At the transition-state theory on RPBE//r2SCAN+rVV10 level, the reaction H* + H* → H2(g) (recombinative desorption) at neighbouring atoms of two dimers in one row (Si-H and Si-H) on H-covered Si(001)-2×1, strained by +3.0% in its plane (2.51 nm² cell) (remark: r2SCAN+rVV10 missed its lab check on barriers) shows a log10 of the rate constant of crossing the barrier in s⁻¹ (400 °C) of -1.7, a log10 of the rate constant of crossing the barrier in s⁻¹ (600 °C) of 1.9, a log10 of the rate constant of crossing the barrier in s⁻¹ (800 °C) of 4.1 and a log10 of the rate constant of crossing the barrier in s⁻¹ (1000 °C) of 5.7.